DFT results

With r²SCAN+rVV10, we obtain for a neutral Bi atom on Si's site in clean Si(001)-2×1 whose outermost atomic layer is P (surface cell area 2.36 nm²) (remark: this method missed its lab check; includes a rearrangement of the surface) an E(layer 3, under a dimer row) − E(layer 9) of 0.33 eV.
With RPBE//r²SCAN+rVV10, we obtain for a neutral B atom on Si's site in H-saturated 3C-SiC(001) (2×1) surface (surface cell area 1.52 nm²) (remark: r2SCAN+rVV10 missed its lab check; a carrier lies partly on the slab's underside; includes a rearrangement of the surface; may include the trapping of the dopant's carrier) an E(layer 3, under a dimer row) − E(layer 9) of 0.06 eV.
With rev-vdW-DF2//r²SCAN+rVV10, we obtain for a neutral Te atom on Si's site in clean Si(001)-2x1 with its in-plane lattice constant changed by −3.0% (surface cell area 2.22 nm²) (remark: r2SCAN+rVV10 missed its lab check; includes a rearrangement of the surface; its electronic state is in doubt; may include the trapping of the dopant's carrier) an E(layer 3, under a dimer row) − E(layer 9) of -0.77 eV.
With RPBE//r²SCAN+rVV10, we obtain for a neutral Bi atom on Si's site in clean Si(001)-2×1, calculated in a cell of four dimers (1.18 nm² cell) (remark: r2SCAN+rVV10 missed its lab check; includes a rearrangement of the surface) an E(layer 3, under a dimer row) − E(layer 9) of -0.34 eV and an E_seg, 9th → 4th layer, under a dimer row (negative if favorable) of -0.42 eV.